La6AlInC2 (Fm-3m) by HSE06 (remark: doubtful: the cell and its end members may not have kept one structure) -> energy of mixing from La3AlC and La3InC in the Pm-3m structure 0.557 meV/atom